First-principles data

ZrSi2-type hafnium disilicide(001) surface, half a layer of HfSi2 termination above HfSi2 | r2SCAN meta-GGA | work function 4.5 eV [experiment: HfSi2 (Cmcm): work function = 4.51 eV (298 K)]
GeVTe3 [P-1], (001) surface, ending in 3 Te over Ge | r2SCAN+rVV10 | work function 5.3 eV
Mo3Ta3N4(101) surface [P4mm], 2 Ta termination above 2 N | r2SCAN meta-GGA | work function 4.5 eV
Fe4PrSb12(100) surface [Im-3], 4 Sb termination above 4 Fe | r2SCAN meta-GGA | work function 4.7 eV
Co2B (dicobalt boride) [I4/mcm], (101) surface, Co termination above B | r2SCAN meta-GGA | work function 4.4 eV
ScTaN2 [P63/mmc], (10-10) surface, ending in Ta (out of TaN2) over 2 N (out of TaN2) and 2 Sc | r2SCAN meta-GGA | work function 3.4 eV
NiCo4(110) surface [I4/m], Co termination above Co, Co and Co | r2SCAN meta-GGA | work function 4.2 eV
Au2ThGe2(101) surface [I4/mmm], Au termination above Ge | r2SCAN meta-GGA | work function 4.6 eV
GaMnTi2(101) surface [P4/mmm], half a layer of Mn termination above Ti | r2SCAN meta-GGA | work function 4.0 eV
InCo2Np2(110) surface [P4/mbm], Np termination above 2 In | r2SCAN meta-GGA | work function 3.3 eV
Fe6TiGe6(0001) surface [P6/mmm], half a layer of Ge termination above Ge | r2SCAN meta-GGA | work function 5.1 eV
GaMnGe(111) surface [P4/nmm], GaGe termination above 2 Mn | r2SCAN meta-GGA | work function 4.3 eV
Sr4ZnIn3 [P4/mmm], (100) surface, ending in half a plane of Sr over ZnIn3 | r2SCAN meta-GGA | work function 2.6 eV
AlAg3Ca3(001) surface [C2/m], CaAg termination above Ca | r2SCAN meta-GGA | work function 3.0 eV
BiAlIrO6 [P-31c], (10-12) surface, ending in 2 O over 2 O and AlIr | r2SCAN meta-GGA | work function 6.2 eV
inverse Heusler CoFe2Ge(111) surface, Fe termination above Ge | r2SCAN meta-GGA | work function 3.6 eV